First-principles data

PBEsol ΔSCF on r2SCAN+rVV10 geometries gives a Cl atom (bonded to Mo; accepting an H bond from O) of intact adsorbed MoO2Cl2 on hydroxylated hexagonal La2O3(0001), with 10.0 OH per nm² (coverage 0.83 per nm²) (remark: not checked against measurements; one of several forms of this termination; the surface is metastable, as it has a lower form; partly dissociated, with a bond stretched by over 18%; a bond of the surface opens; a little less sure, as it converged slowly) a Cl 2p3/2 binding energy shift relative to Cl bonded to Mo in gas-phase MoO2Cl2 of -4.42 eV.